{"formula": "ZnPbP2", "sg": "I-42d, no. 122", "case": "(001)-plane biaxial strain: +2%", "xc": "DFT-LDA", "remark": "without LO-TO splitting", "maximum zone-center phonon frequency (no LO-TO splitting) [cm-1]": 339}
{"formula": "TiW5Sb2", "sg": "P-4m2, no. 115", "xc": "hybrid DFT (HSE06)", "N(E) within ~0.2 eV of EF [states/eV per atom]": 0.407}
{"formula": "Cu3Ga2Al", "sg": "P4/mmm", "xc": "DFT-LDA", "N(E) within ~0.2 eV of EF [states/eV per atom]": 0.250}
{"formula": "ZrPtGa", "sg": "P6_3/mmc, no. 194", "xc": "DFT-LDA", "volume [Å³ per atom]": 16.5}
{"formula": "InAl3P3Sb", "sg": "P3m1, no. 156", "case": "cell parameters taken from InGa3P3Sb", "xc": "hybrid DFT (HSE06)", "calculated Eg [eV]": 1.06}
{"formula": "Co2LiSn", "sg": "Fm-3m, no. 225", "xc": "PET-OMat-S (machine-learned potential)", "compression modulus [GPa]": 121}
{"formula": "MgAu2ZnAl", "sg": "P3m1", "xc": "RPA@r²SCAN", "heat of formation [eV per atom]": -0.40}
{"formula": "Pd2AuIn3", "sg": "P-3m1, no. 164", "xc": "SevenNet-0 (machine-learned potential)", "C44 [GPa]": 7.85, "polycrystalline Poisson's ratio ν (Hill average)": 0.469, "polycrystalline longitudinal sound velocity [km s⁻¹]": 3.216, "S-wave velocity of the polycrystalline material [km s⁻¹]": 0.776, "Debye temperature ΘD from the average sound velocity [K]": 98.89}
{"formula": "YSnN2", "sg": "R-3m, no. 166", "xc": "DFT (PBEsol)", "volume [Å³ per atom]": 14.3}
{"formula": "CaInAlCl6", "sg": "P312, no. 149", "xc": "PET-MAD-S 1.6 (machine-learned potential)", "volume [Å³ per atom]": 29.2}
{"formula": "MoPdZn2", "sg": "P4/mmm, no. 123", "case": "cell parameters taken from NbPdZn2", "xc": "hybrid DFT (HSE06)", "N(E) within ~0.2 eV of EF [states/eV per atom]": 0.441, "average vF [10⁵ m/s]": 5.503}
{"formula": "In2Au2Pd", "sg": "P-3m1, no. 164", "xc": "DFT (r2SCAN)", "heat of formation [eV per atom]": -0.28}
{"formula": "TiRu3", "sg": "Pm-3m, no. 221", "xc": "optB88-vdW", "remark": "without LO-TO splitting", "maximum zone-center phonon frequency (no LO-TO splitting) [cm-1]": 226}
{"formula": "KCuF2", "sg": "I-42d, no. 122", "xc": "DFT (r2SCAN)", "direction-averaged hole mass mh (harmonic mean) [m₀]": 5.302}
{"formula": "antiperovskite Mn3SnN", "sg": "Pm-3m, no. 221", "xc": "DFT (PBEsol)", "net spin moment [μB/atom]": 0.48, "observed": "saturation moment per atom 0.396 μB (perovskite, ferromagnetic, per Mn atom)"}
{"formula": "Ta2NbCN2", "sg": "Pm, no. 6", "case": "applied [100]–[010] shear of +1.5%", "xc": "DFT (PBEsol)", "remark": "without LO-TO splitting", "maximum zone-center phonon frequency (no LO-TO splitting) [cm-1]": 741}